Calculated properties

cleavage by aqueous HF of the Si–N bond of SiF2-NH in cyclic SiF2NH(SiH2NH), a cluster model for silicon nitride, 3 added explicit waters, c(etchant) = 1 mol/L, associative path instead of the lowest path located / ωB97M-V/C-PCM//B3LYP-D4 (remark: this method missed its lab check; ωB97M-V's Si-N barriers are far below those from measured etch rates) / Gibbs energy barrier at 25 °C (largest rise from the reactants or any minimum reached first) 42.0 kJ/mol
structurally distorted (100)-oriented cubic TaN with a bare surface, C atom (bonded to 3 H and Al, and to Ta of the surface) of intact adsorbed AlMe2Cl, 0.65 nm⁻² coverage / PBEsol ΔSCF on r²SCAN+rVV10 geometries (remark: its lab check passed, but had no case like this; the thin slab distorts; the surface is metastable, as it has a lower form; the slab is probably too thin, so it may be 0.4 eV off) / core-level C 1s binding energy (from the Fermi level, calibrated to one measured line) 284.59 eV
rock-salt MgO, interstitial H atom paired with a F atom occupying an O lattice site, charge 0, C3v symmetry, local vibrational mode: the 2nd highest of 2 / r²SCAN / harmonic wavenumber 1387 cm-1 / harmonic wavenumber (D in place of the defect's H) 1006 cm-1
[MoOCl2(OH)3]²⁻(aq), spin-1/2, in a distorted octahedral environment / ωB97M-V/SMD//B3LYP-D4 with no outer waters / Wiberg bond order from Mo to Cl 0.39 / Wiberg bond order from Mo to oxo 1.74 / lowest Wiberg bond order from Mo to hydroxide 0.59 / highest Wiberg bond order from Mo to hydroxide 0.68